Calculated properties

r2SCAN+U gives alpha-MnSO$_{4}$ a bulk modulus of 68 GPa.
r2SCAN+rVV10 predicts that BiMgCa (space group P4/nmm) has a bulk modulus of 38 GPa.